Computed values

At the PBEsol level, Ba2HfS4 in Pbam shows a shear sound speed (polycrystalline) of 2.279 km s⁻¹ and a θD from elastic constants of 253.5 K.

At the PBEsol level, CaNiSi2 in Cmmm shows a shear sound speed (polycrystalline) of 4.191 km s⁻¹ and a θD from elastic constants of 543.8 K.

At the PBEsol level, Ag2MgSiSeTe3 in Cm shows a shear sound speed (polycrystalline) of 1.634 km s⁻¹ and a θD from elastic constants of 178.7 K.

At the MACE-MPA-0 (machine-learned potential) level, Mn3Co4Ga in I4/mmm shows a shear sound speed (polycrystalline) of 3.516 km s⁻¹ and a θD from elastic constants of 509.0 K.

According to PBEsol, Sc3Cu4 in I4/mmm has a shear sound speed (polycrystalline) of 2.616 km s⁻¹ and a θD from elastic constants of 346.2 K.

At the PBEsol level, HgGa2Te2Se2 in P1 shows a shear sound speed (polycrystalline) of 1.705 km s⁻¹ and a θD from elastic constants of 184.9 K.

At the PET-OMat-S (machine-learned potential) level, ZnInGaSe3Te in P1 (P1 atomic arrangement with 67% mixed pairs) shows a shear sound speed (polycrystalline) of 1.894 km s⁻¹ and a θD from elastic constants of 204.5 K.

At the r2SCAN level, AgFe2SbTe4 in I-42m (remark: not the ground state) shows a shear sound speed (polycrystalline) of 1.404 km s⁻¹ and a θD from elastic constants of 148.7 K.

According to PBEsol, Li2ZnBr2I2 in P1 has a shear sound speed (polycrystalline) of 1.239 km s⁻¹ and a θD from elastic constants of 132.6 K.

At the PBEsol level, Fe2PtPdNi2 in P4/mmm shows a shear sound speed (polycrystalline) of 2.732 km s⁻¹ and a θD from elastic constants of 394.2 K.

At the PET-OMat-S (machine-learned potential) level, ordered CrTa0.5Nb0.5C2 in R3m (R3m atomic arrangement with 30% mixed pairs) shows a shear sound speed (polycrystalline) of 4.121 km s⁻¹ and a θD from elastic constants of 630.4 K.

At the PET-OMAD-S (machine-learned potential) level, Cu2CdSnSe3Te in Amm2 shows a shear sound speed (polycrystalline) of 1.780 km s⁻¹ and a θD from elastic constants of 202.9 K.